DFT results

formula & symmetry & case & functional & remark & surface energy σ [J m⁻²] \\
\hline
Cd4S3Se & C2/m & (010) surface, 5.8 Å film & LDA & doubtful: it includes the strain energy of another functional's geometry & 0.91 \\
Mg2PdAu6 & C2/m & (010) surface, 7.9 Å film & PET-OMat-S (machine-learned potential) & - & 1.03 \\
SrMgAgAl2 & Imm2 & (010) surface, 4.5 Å film & HSE12s & doubtful: it includes the strain energy of another functional's geometry & 0.80 \\
NiRhFeMo(100) & #119 & 7.3 Å film & r²SCAN & doubtful: it includes the strain energy of another functional's geometry & 2.76 \\
Ni$_{5}$Fe(110) & #123 & 10.4 Å film & PBEsol & - & 2.66 \\
MnKTe$_{2}$(100) & #119 & 4.3 Å film & r²SCAN & - & 0.35 \\
Nb4InB2P & P-6m2 & (11-20) surface, 6.5 Å film & r²SCAN & - & 2.71 \\
V$_{3}$C(100) & #59 & 10.4 Å film & PET-OMat-S (machine-learned potential) & - & 2.45 \\
Sr2TiO3F2 & P4/nmm & (100) surface, 5.6 Å film & r2SCAN+D3(BJ) & - & 1.01 \\
SnCu$_{2}$S$_{2}$Se(110) & #36 & 11.6 Å film & HSE06 & doubtful: it includes the strain energy of another functional's geometry & 0.49 \\
MgInBi & Pnma & (001) surface, 12.8 Å film & HSE06 & doubtful: it includes the strain energy of another functional's geometry & 0.55 \\
MnP-type vanadium monosulfide(110) & - & 4.1 Å film & HSE06 & doubtful: it includes the strain energy of another functional's geometry & 1.09 \\
rock salt thorium monocarbide(001) & - & 10.6 Å film & rMS-RPBEl & doubtful: it includes the strain energy of another functional's geometry & 0.81 \\
potassium chromium disulfide (KCrS$_{2}$) & #164 & (10$\bar{1}$0) surface, 12.4 Å film & HSE06 & - & 0.45 \\
double perovskite ReCaBa$_{2}$O$_{6}$(100) & #87 & 8.8 Å film & HSE06 & doubtful: it includes the strain energy of another functional's geometry & 0.91 \\
Co$_{2}$La$_{2}$Ge$_{2}$N(010) & #12 & 7.9 Å film & vdW-DF3-opt2 & doubtful: it includes the strain energy of another functional's geometry & 1.60 \\
gamma-iron disilicide(110) & - & 7.6 Å film & r²SCAN & - & 1.65 \\
Ta4Cr & I4/m & (100) surface, 10.8 Å film & r²SCAN & - & 3.05 \\
Zn$_{2}$Ge$_{3}$O$_{8}$(100) & #12 & 9.6 Å film & r²SCAN & - & 0.59 \\
BiCaLi(100) & #62 & 7.7 Å film & PBEsol & - & 0.85 \\
CaSnO3 & R-3 & (10-11) surface, 4.5 Å film & rigid-ion Morse (force field) & - & 1.09 \\
Al$_{3}$AuPt$_{2}$Zr$_{3}$(10$\bar{1}$0) & #189 & 11.8 Å film & SOGGA & - & 2.26 \\
Mo$_{6}$WNb$_{2}$(100) & #12 & 12.1 Å film & r²SCAN & - & 3.21 \\
VZr$_{2}$Si$_{2}$(100) & #127 & 6.6 Å film & r²SCAN & - & 2.23 \\